Computed values

* Ba2TiPoO6 (Fm-3m, No. 225): r2SCAN shifted to the HSE06 gap refractive index in the long-wavelength limit 2.32, ion-clamped dielectric constant 5.38, RI at 589 nm 2.42, Abbe number Vd 17, lowest photon energy with direct absorption coefficient α_dir ≥ 1 μm⁻¹ 3.51 eV, theoretical absorption threshold measured from the band-gap energy 0.14 eV
* K2CrS3 (C2/c, No. 15): r2SCAN+rVV10 conduction-band effective mass at 2° from the normal to the (001) plane 1.5 m0, electron effective mass me* along the b direction 1.9 m0, me* at 2° from a 5.7 m0